Computed values

Q: What does B2GP-PLYP-D3(BJ)//ωB97X-D3(BJ) give for the gas-phase dipolar dissociation e⁻ + AuS → Au⁺ + S⁻ + e⁻ (remark: not checked against measurements; includes a large, rough spin-orbit shift)?
A: The thermochemical threshold energy at 0 K is 9.88 eV.

Q: What does B2GP-PLYP-D3(BJ)//ωB97X-D3(BJ) give for the Br-loss channel forming SO₂Br⁻ in DEA to gaseous SO₂Br₂ (remark: not checked against measurements)?
A: The thermochemical threshold energy at 0 K is -2.38 eV.

Task: estimate the B2GP-PLYP-D3(BJ)//ωB97X-D3(BJ) result for the reaction Ti(SH)₂(g) + e⁻ → Ti(SH)⁻(g) + SH(g) (remark: not checked against measurements).
Answer: thermochemical threshold energy at 0 K 2.72 eV

Task: estimate the CCSD(T)//ωB97X-D3(BJ) result for the gas-phase dissociative electron attachment e⁻ + GeMe3I → GeMe3 + I⁻ (remark: not checked against measurements).
Answer: thermochemical threshold energy at 0 K 0.22 eV

Q: What does PBE0-D3(BJ)//ωB97X-D3(BJ) give for the O-loss channel forming SeOF₂⁻ in DEA to gaseous SeO₂F₂ (remark: not checked against measurements)?
A: The thermochemical threshold energy at 0 K is 0.06 eV.

Q: What does ωB97M-V//ωB97X-D3(BJ) give for the Cl-loss channel forming GeI₂⁻ in DEA to gaseous GeClI₂ (remark: not checked against measurements)?
A: The thermochemical threshold energy at 0 K is 0.30 eV.

Q: What does r²SCAN-D4//ωB97X-D3(BJ) give for the gas-phase ion-pair formation e⁻ + InBr3(py) → InBr2(py)⁺ + Br⁻ + e⁻ (py: pyridine) (remark: not checked against measurements)?
A: The thermochemical threshold energy at 0 K is 6.52 eV.

Q: What does PBE0-D3(BJ)//ωB97X-D3(BJ) give for the gas-phase dissociative electron attachment e⁻ + TaCl3(OMe) → TaCl3⁻ + OCH3 (remark: not checked against measurements; a ground state's spin is unsure)?
A: The thermochemical threshold energy at 0 K is 3.01 eV.

Task: estimate the r²SCAN-D4//ωB97X-D3(BJ) result for the gas-phase dissociative electron attachment e⁻ + CF3COOH → CF3CO + OH⁻ (parent molecule: trifluoroacetic acid) (remark: not checked against measurements).
Answer: thermochemical threshold energy at 0 K 2.95 eV

Task: estimate the PBE0-D3(BJ)//ωB97X-D3(BJ) result for the gas-phase dissociative electron attachment e⁻ + GeCl2(OiPr) → GeCl2⁻ + OiPr (remark: not checked against measurements).
Answer: thermochemical threshold energy at 0 K 0.25 eV

Q: What does ωB97M-V//ωB97X-D3(BJ) give for the reaction B₂(OH)₄(g) + e⁻ → HOB(OH)B(O)OH(g) + H⁻(g) (parent molecule: tetrahydroxydiboron) (remark: not checked against measurements)?
A: The thermochemical threshold energy at 0 K is 3.77 eV.

Task: estimate the r²SCAN-D4//ωB97X-D3(BJ) result for the gas-phase dissociative ionization e⁻ + Hf(OMe)4(NHMe2) → Hf(OMe)3(NHMe2) + OCH3⁺ (rearranged) + 2 e⁻ (remark: not checked against measurements).
Answer: thermochemical threshold energy at 0 K 12.34 eV

Q: What does PBE0-D3(BJ)//ωB97X-D3(BJ) give for dissociative ionization of gaseous LaCl₃(PH₃) by electron impact to give LaCl₃ + PH₃⁺ + 2 e⁻ (remark: not checked against measurements)?
A: The thermochemical threshold energy at 0 K is 10.41 eV.

Q: What does PBE0-D3(BJ)//ωB97X-D3(BJ) give for the gas-phase dissociative electron attachment e⁻ + Mg(OH)(OMe) → Mg(OMe) + OH⁻ (remark: not checked against measurements)?
A: The thermochemical threshold energy at 0 K is 2.80 eV.

Q: What does PBE0-D3(BJ)//ωB97X-D3(BJ) give for the gas-phase dissociative ionization e⁻ + PH2Cl → PH2 + Cl⁺ + 2 e⁻ (remark: not checked against measurements)?
A: The thermochemical threshold energy at 0 K is 16.28 eV.

Task: estimate the ωB97M-V//ωB97X-D3(BJ) result for the electron-induced dipolar dissociation of gaseous AsCl₂Br into Cl⁻ and AsClBr⁺ (remark: not checked against measurements).
Answer: thermochemical threshold energy at 0 K 8.04 eV

Q: What does CCSD(T)//ωB97X-D3(BJ) give for the gas-phase dissociative electron attachment e⁻ + C2H5Br → C2H5⁻ + Br (parent molecule: bromoethane) (remark: not checked against measurements)?
A: The thermochemical threshold energy at 0 K is 3.16 eV.

Q: What does r²SCAN-D4//ωB97X-D3(BJ) give for the gas-phase dissociative ionization e⁻ + ZrMeF3 → ZrMeF2⁺ + F + 2 e⁻ (remark: not checked against measurements)?
A: The thermochemical threshold energy at 0 K is 14.04 eV.

Task: estimate the B2GP-PLYP-D3(BJ)//ωB97X-D3(BJ) result for the gas-phase dissociative ionization e⁻ + Ni(OH)(acac) → Ni(OH) + acac⁺ (rearranged) + 2 e⁻ (acac: acetylacetonato) (remark: not checked against measurements; spin-contaminated; an electronic state is unsure).
Answer: thermochemical threshold energy at 0 K 13.01 eV

Task: estimate the PBE0-D3(BJ)//ωB97X-D3(BJ) result for the gas-phase dissociative electron attachment e⁻ + RhI(CO)3 → RhI(CO)2⁻ + CO (remark: not checked against measurements).
Answer: thermochemical threshold energy at 0 K -0.88 eV

Q: What does CCSD(T)//ωB97X-D3(BJ) give for the gas-phase electron-impact dissociative ionization e + WCl₂Br₂ → WClBr₂⁺ + Cl + 2e (remark: not checked against measurements; a ground state's spin is unsure)?
A: The thermochemical threshold energy at 0 K is 11.84 eV.

Task: estimate the r²SCAN-D4//ωB97X-D3(BJ) result for the gas-phase dissociative electron attachment e⁻ + FeOCl → FeCl⁻ + O (remark: not checked against measurements; a ground state's spin is unsure).
Answer: thermochemical threshold energy at 0 K 3.42 eV

Task: estimate the ωB97M-V//ωB97X-D3(BJ) result for the gas-phase dissociative electron attachment e⁻ + GeH2Me → GeH2 + CH3⁻ (remark: not checked against measurements).
Answer: thermochemical threshold energy at 0 K 2.04 eV

Task: estimate the ωB97M-V//ωB97X-D3(BJ) result for the reaction SO₂I₂(g) + e⁻ → SOI₂(g) + O⁻(g) (remark: not checked against measurements).
Answer: thermochemical threshold energy at 0 K 2.52 eV